Task: estimate the mBEEF result for Co<sub>8</sub>Al [I4/mmm] (opposite spins on successive (001) layers) (remark: doubtful: it includes the strain energy of another functional's geometry).
Answer: ΔE vs. the FM-initialized calculation 351.1 meV per Co atom

Task: estimate the rVV10 result for CoPtBr<sub>6</sub> [C2/m] (NM calculation).
Answer: ΔE vs. the FM-initialized calculation 161.0 meV per Co atom

Task: estimate the r2SCAN+rVV10 result for BaCoC<sub>2</sub>O<sub>6</sub> [R-3m] (opposite spins on successive (10-10) layers) (remark: doubtful: it includes the strain energy of another functional's geometry).
Answer: ΔE vs. the FM-initialized calculation -374.6 meV per Co atom

Task: estimate the BEEF-vdW result for CoGa<sub>2</sub>O<sub>6</sub> [Pnnm] (opposite spins on successive (001) layers) (remark: doubtful: it includes the strain energy of another functional's geometry).
Answer: ΔE vs. the FM-initialized calculation 68.91 meV per Co atom

Task: estimate the r²SCAN result for Ba<sub>2</sub>CoPO<sub>6</sub> [Fm-3m] (opposite spins on successive (001) layers) (remark: doubtful: the reference from which the result counts may be unsound).
Answer: ΔE vs. the FM-initialized calculation -551.9 meV per Co atom

Task: estimate the vdW-DF-C09 result for Co<sub>6</sub>N [P-31m] (opposite spins on successive (0001) layers) (remark: doubtful: it includes the strain energy of another functional's geometry).
Answer: ΔE vs. the FM-initialized calculation 109.0 meV per Co atom